DFT results

At the TM level, AlSnS<sub>2</sub> (space group No. 140) shows a formation enthalpy of -0.76 eV per atom.

At the SCAN level, Sc<sub>3</sub>RuGa<sub>2</sub>Al<sub>3</sub> (space group No. 189) shows a formation enthalpy of -0.76 eV per atom.

According to PET-OMat-S (machine-learned potential), Ni<sub>5</sub>Ag<sub>3</sub> (space group No. 65) has a formation enthalpy of 0.27 eV per atom.

According to r²SCAN+rVV10, CaMnBr4Cl2 (space group C2) has a formation enthalpy of -1.63 eV per atom.

At the HSE06 level, BaCaAg<sub>4</sub>Si<sub>4</sub> (space group No. 65) shows a formation enthalpy of -0.23 eV per atom.

According to r²SCAN, half-Heusler LaPtBi (space group No. 216) has a formation enthalpy of -1.18 eV per atom.

According to HSE06, CoZnSn2O6 (space group R3) has a formation enthalpy of -1.58 eV per atom.

At the HSE06 level, BiAgBaS3 (space group P21/m, no. 11) shows a formation enthalpy of -0.98 eV per atom.

At the LAK level, ScZrTi<sub>2</sub>As<sub>2</sub> (space group No. 107) (remark: doubtful: it includes the strain energy of another functional's geometry) shows a formation enthalpy of -0.97 eV per atom.

At the PBEsol+D3 level, antiperovskite Ba<sub>3</sub>SnO shows a formation enthalpy of -1.50 eV per atom.

At the r²SCAN level, Zn<sub>4</sub>STe<sub>3</sub> (space group No. 25) shows a formation enthalpy of -0.63 eV per atom.

At the HSE06 level, Ga<sub>3</sub>AlAs<sub>3</sub>Sb (space group No. 38) shows a formation enthalpy of -0.42 eV per atom.

According to PBEsol, CsSn<sub>4</sub>Bi<sub>3</sub> (space group No. 123) has a formation enthalpy of -0.08 eV per atom.

According to vdW-DF-cx, Zr<sub>4</sub>Ti<sub>4</sub>Si<sub>3</sub>Ge (space group No. 107) (remark: doubtful: it includes the strain energy of another functional's geometry) has a formation enthalpy of -0.82 eV per atom.

At the PBEsol level, CdHg<sub>2</sub>Zn<sub>2</sub>Se<sub>5</sub> (space group No. 119) shows a formation enthalpy of -0.45 eV per atom.

At the r²SCAN+rVV10 level, Fr<sub>2</sub>NaTl<sub>3</sub>Cl<sub>6</sub> (space group No. 38) shows a formation enthalpy of -1.61 eV per atom.

At the r²SCAN level, GaAl<sub>5</sub>N<sub>6</sub> (space group No. 157) shows a formation enthalpy of -1.47 eV per atom.

According to PBEsol, AlAsS3Se (space group P1) has a formation enthalpy of -0.38 eV per atom.

In the lab, MgGeO3 (phase not stated) shows a formation enthalpy of -1208.3 kJ/mol, or -2.5046 eV/atom (298 K). At the LDA level, MgGeO3 (space group P21/m) (remark: doubtful: it includes the strain energy of another functional's geometry) shows a formation enthalpy of -2.38 eV per atom.

At the HSE06 level, YInF<sub>6</sub> (space group No. 225) shows a formation enthalpy of -3.50 eV per atom.

According to HSE06, SnGeMo2O8 (space group Imm2) (remark: not the ground state) has a formation enthalpy of -1.73 eV per atom.

According to MACE-MPA-0 (machine-learned potential), Ti2Mo2GeSi (space group P4mm) has a formation enthalpy of -0.52 eV per atom.

According to r²SCAN+rVV10, In<sub>2</sub>GaBAs<sub>4</sub> (space group No. 25) has a formation enthalpy of -0.13 eV per atom.

According to PBEsol, Hg4ZnSSeTe3 (space group Cm, no. 8) has a formation enthalpy of -0.22 eV per atom.